Computed values

According to r2SCAN, Sr3V2O8 (R-3m) (-1.5% uniaxial strain along [1-100]) has a strain energy per atom of 1.089 meV per atom and a uniaxial stress (+ tensile, − compressive) of -1.470 GPa.

According to r2SCAN, Zn3STe2 (C222) (-2.25% biaxial strain in the (001) plane, other dimensions held) has a strain energy per atom of 11.40 meV per atom and a half-trace of the in-plane stress tensor (compression negative) of -3.550 GPa.

At the GAM level, Ca$_{3}$SiO (No. 74) (biaxially strained by -3% in the (010) plane) shows a strain energy per atom of 18.07 meV per atom and a half-trace of the in-plane stress tensor (compression negative) of -4.657 GPa.

At the rigid-ion Morse (force field) level, ilmenite-type calcium stannate (+2.25% [1$\bar{1}$00]/[11$\bar{2}$0] shear strain) shows a strain energy per atom of 1.447 meV per atom and a shear stress component of 1.543 GPa.

At the PET-OMAD-S (machine-learned potential) level, Sc$_{3}$Ni$_{2}$Cu (No. 164) (biaxially strained by -0.8% in the (0001) plane) shows a strain energy per atom of 1.265 meV per atom and a half-trace of the in-plane stress tensor (compression negative) of -1.628 GPa.

At the PET-OMat-S+D3(BJ) (machine-learned potential) level, monoclinic Sb₂SSeTe (C2/m, #12) (-1% biaxial strain in the (100) plane) shows a strain energy per atom of 1.120 meV per atom and a half-trace of the in-plane stress tensor (compression negative) of -0.682 GPa.

According to MEAM (force field), CuZr (Pm-3m) (+1.5% uniaxial strain along [111]) has a strain energy per atom of 1.959 meV per atom and a uniaxial stress (+ tensile, − compressive) of 2.376 GPa.

According to MEAM (force field), Co7Al (Fm-3m) (+2.25% biaxial strain in the (001) plane, other dimensions held) has a strain energy per atom of 15.33 meV per atom and a half-trace of the in-plane stress tensor (compression negative) of 8.657 GPa.

At the EAM (force field) level, Ag$_{4}$Cu$_{3}$Al (No. 139) (+3.6% [001] uniaxial strain, lateral dimensions fixed) shows a strain energy per atom of 8.385 meV per atom and a uniaxial stress (+ tensile, − compressive) of 4.764 GPa.

At the r2SCAN level, ZrSeS (No. 115) (uniaxial strain ε = +1% along [100]) shows a strain energy per atom of 0.512 meV per atom and a uniaxial stress (+ tensile, − compressive) of 0.695 GPa.

According to PBEsol, tetragonal calcium titanate (No. 140) (+1.5% [100]/[001] shear strain) has a strain energy per atom of 0.872 meV per atom and a shear stress component of 1.664 GPa.

According to PET-MAD-S 1.6 (machine-learned potential), BaSrAl$_{4}$S$_{8}$ (No. 21) ((100)-plane biaxial strain: +2%, cell clamped out of plane) has a strain energy per atom of 4.766 meV per atom and a half-trace of the in-plane stress tensor (compression negative) of 1.471 GPa.